{"compound": "ordered Al1.5Ga0.5O3", "space_group": "Cm, no. 8", "system": "Pb-on-Al substitution (site 1 of 3), 1-in-9 replacement", "method": "PBEsol", "substitutional energy [eV]": 6.92}
{"compound": "SnSi2Ge3", "space_group": "Pmn21, no. 31", "system": "B-on-Si substitution (site 1 of 2), 1-in-8 replacement", "method": "PBEsol", "remark": "doubtful", "substitutional energy [eV]": 0.79}
{"compound": "MgZn2S3", "space_group": "P3m1, no. 156", "system": "Sn-on-Zn substitution (site 1 of 2), in-plane biaxial strain of +1%, (0001) orientation (pseudocubic {111}), 1-in-8 substitution", "method": "LDA", "substitutional energy [eV]": 2.03}
{"compound": "vacancy-ordered double perovskite rubidium hexachlorotitanate", "space_group": "Fm-3m, no. 225", "system": "W-on-Ti substitution, 1-in-4 replacement", "method": "PBE", "substitutional energy [eV]": 3.94}